[derived from r²SCAN and from diffusion Monte Carlo on cohesion (with LDA's fixed nodes)] orthorhombic LiBO2 (lithium metaborate) (Pna2_1): cohesive energy per volume by diffusion Monte Carlo = 0.830 eV/Å³